DFT results

1. Fe3Co in Cmmm, (0 1 0) face, slab thickness = 7.9 Å: PBEsol (remark: doubtful) density of states N(E) averaged over approximately EF ± 0.2 eV 0.884 states/eV per atom, spin polarisation of the electronic states near the Fermi level -44.64 %
2. WC-type NbN in P-6m2: r2SCAN density of states N(E) averaged over approximately EF ± 0.2 eV 0.085 states/eV per atom
3. RuZnB4 in Pmm2, (1 1 0) face, slab thickness = 9.8 Å: PBEsol density of states N(E) averaged over approximately EF ± 0.2 eV 0.253 states/eV per atom
4. RuIr3O8 in Cmmm, (0 1 0) face, slab thickness = 9.5 Å: PBEsol density of states N(E) averaged over approximately EF ± 0.2 eV 0.734 states/eV per atom